DFT (r2SCAN) predicts that MgRh2O6 in P42/mnm has a magnetic moment of 0.0 Bohr magnetons per atom.
DFT (r2SCAN) gives Sr7Hg3S10 in Pm a volume per atom of 27 Å³/atom.
r2SCAN+rVV10 gives Fe2RuCl6 in C2/m a volume per atom of 21 Å³/atom.
DFT (r2SCAN) gives Ba4Fe4O9F2 in C2 a volume per atom of 14 Å³/atom.
DFT (r2SCAN) predicts that VMo2S4 in C2/m has a calculated band gap of 0.1 eV.
DFT (r2SCAN) predicts that Mn5O6(P2O7) in P-1 has a formation energy of -2.1 eV atom⁻¹.
DFT (r2SCAN) predicts that Zr2WNiSi2 in P-62m has a compression modulus of 175 GPa.
r2SCAN+rVV10 predicts that RbNa3Pd2C4 in P3m1 has a formation energy of 0.1 eV atom⁻¹.
DFT (r2SCAN) gives calcium chromite (CaCr2O4) in P21/m a mass per unit volume of 4.24 g/cm³, an energy above the convex hull of competing phases of -59 meV atom⁻¹ and a cohesive energy (E_coh) of 5.64 eV atom⁻¹. Measurements on CaCr2O4 (phase not stated) find a density of 4.8 g/cm³ (pycnometry).
r2SCAN+rVV10 gives RaHfF6 in R-3 a calculated smallest direct gap of 8.16 eV.
r2SCAN+rVV10 gives monoclinic yttrium oxide hydroxide a mass per unit volume of 4.63 g/cm³, an energy above the convex hull of competing phases of -26 meV atom⁻¹ and a cohesive energy (E_coh) of 6.01 eV atom⁻¹.
r2SCAN+rVV10 gives SrBi2 in P21/m a formation energy of -0.7 eV atom⁻¹.
DFT (r2SCAN) predicts that RbK2AlF6 in Fm-3m has a mass per unit volume of 2.99 g/cm³, an energy above the convex hull of competing phases of 73 meV atom⁻¹ and a cohesive energy (E_coh) of 4.50 eV atom⁻¹.
DFT (r2SCAN) gives YRhIrSi2 in P4/nmm a formation energy of -1.2 eV atom⁻¹.
hybrid DFT (HSE06) predicts that Ga2Se2S in Cc has a calculated band gap of 2.3 eV.
DFT (r2SCAN) gives Zr2H in P-3m1 a magnetic moment of 0.0 Bohr magnetons per atom.
DFT (PBEsol) predicts that Sm3BiN in Pm-3m (remark: 4f moments left out) has a magnetic moment of 0.0 Bohr magnetons per atom.
r2SCAN+D3 predicts that CaGa2Se4 in Cc has a mass per unit volume of 4.67 g/cm³. When CaGa2Se4 (BaIn2Se4 type, Fddd) is measured, the density is 4.68 g/cm³ (directly measured density).
DFT (r2SCAN) gives RbKFe2O4 in F-43m a highest magnetic moment on any atom of 3.42 μ_B, a μ_0M_s of 0.00 T and an energy of the lowest non-ferromagnetic order relative to the ferromagnetic state of -590 meV per magnetic atom.
r2SCAN+U+V (U and V by linear response) gives MgMnFeF6 in C2/m (element: Mn) a maximum local magnetic moment (r2SCAN+U+V) of 4.27 μ_B.
r2SCAN+rVV10 predicts that CsMnBi in P4/nmm has a mass per unit volume of 6.25 g/cm³, an energy above the convex hull of competing phases of -35 meV atom⁻¹ and a cohesive energy (E_coh) of 2.66 eV atom⁻¹.
DFT (r2SCAN) gives double perovskite Ba2ScTaO6 an energy released on reacting with solid Si of 0.52 eV per Si atom and a relative mass increase Δm/m_0 for the first Si uptake step of 8.7 %.
BEEF-vdW predicts that Ca3Ga2Ge2 in Immm (compare: mixture) has a formation energy calculated with the BEEF-vdW functional of -0.587 eV atom⁻¹, a standard deviation σ_BEEF of the formation energy E_f of 0.105 eV atom⁻¹, a spread of ΔE = E − E(competing-phase mixture) of 18 meV atom⁻¹ and an ensemble fraction with E < E(competing-phase mixture) of 48 %.
DFT (PBE) gives Cu2Ta4O11 in P1 (treated as non-magnetic) a mass per unit volume of 7.90 g/cm³ and a cohesive energy (E_coh) of 6.70 eV atom⁻¹.
hybrid DFT (HSE06) predicts that K3SrTlSn3 in Cc has a calculated smallest direct gap of 0.79 eV.
DFT (r2SCAN) gives Rb2AgF5 in F222 a magnetic moment of 0.0 Bohr magnetons per atom.
r2SCAN+U gives LaBi2NiReO9 in P21 (remark: the magnetic order is undecided) a magnetic moment of 0.1 Bohr magnetons per atom.
r2SCAN+rVV10 gives CsRbPtC2 in P-3m1 a G of 17 GPa and a Young modulus of 44 GPa.
DFT (r2SCAN) gives magnesium diazide (Mg(N3)2) in Fd-3m a mass per unit volume of 0.46 g/cm³, an energy above the convex hull of competing phases of 321 meV atom⁻¹ and a cohesive energy (E_coh) of 4.26 eV atom⁻¹.
DFT (PBE) gives TiNbRu2 in Fm-3m a mass per unit volume of 9.29 g/cm³, an energy above the convex hull of competing phases of 6 meV atom⁻¹, a cohesive energy (E_coh) of 6.91 eV atom⁻¹ and a DOS at the Fermi level of 0.99 per eV per atom.
vdW-DF3-opt2 gives ScHI in R-3m a formation energy of -1.0 eV atom⁻¹.
DFT (r2SCAN) gives RbF2 in Pa-3 a volume per atom of 23 Å³/atom.